First-principles data

formula  space group  case  theory  remark  result
YGaN2  R3m  -  r2SCAN  -  effective mass of electrons 0.20 m_e
MgV₂S₄  C2/m  cell parameters taken from MgV₂Se₄  HISS  -  largest local magnetic moment (spin contribution) 1.873 μB
HfBe₂  P6/mmm  -  HISS  -  wavenumber of the lowest-lying optical phonon at the Brillouin zone centre (negative if imaginary) 378.7 1/cm
ZnPSeS₂  C2/m  -  HSE06+D3  without LO-TO splitting  highest phonon wavenumber at q = 0 (without LO–TO splitting) 583 1/cm
LaYCu₂Ge₂  P3̄m1  -  r2SCAN  -  V/N 20.5 Å3/atom
Zr₃ZnPtNiAl₃  P6̄  -  r2SCAN  doubtful  ab-plane electron-phonon resistivity at 300 K 389.0 μΩ-cm; phonon-limited resistivity along the c axis at 300 K 91.37 μΩ-cm; electron-phonon coupling constant λ 0.834; electron mean free path at 300 K 2.623 nm
SnSi5C6  P3m1  -  LDA  -  effective mass of electrons 0.45 m_e
InNbO₄  C2/m  -  HSE06+BSE  -  binding energy of the lowest Q = 0 exciton 1.037 eV; E_opt (first bright exciton) 4.573 eV; refractive index at λ = 589 nm from the Bethe–Salpeter equation 2.157
Ta₅Al  Cmmm  -  HSE06  -  bulk modulus B 189 GPa
BaPb3-type YAl₃  -  -  LDA  -  density of states within about 0.4 eV of the Fermi energy 0.335 states/eV per atom
Al₅P₃As₂  I4̄m2  -  TASK  -  hole effective mass (harmonic mean over directions) 0.357 m_e
Mn5Ge  Cmmm  -  PET-OMat-S (machine-learned potential)  without LO-TO splitting  highest phonon wavenumber at q = 0 (without LO–TO splitting) 287 1/cm